compound	symmetry	system	theory	result
KNbS3	R3m	-	revPBE	volume 25.1 Å³ per atom
Sn4Se3S	Pm-3m	+2.4% biaxial strain in the (111) plane	GGA-PBE	mean in-plane stress, positive in tension 1.773 GPa
ordered Sc0.5Ga0.5N	C2/m	-	GGA-PBE	electron effective mass 0.42 electron masses
Sr2TiSnO6	P4/mmm	at 4 GPa	GGA-PBE	volume 12.7 Å³ per atom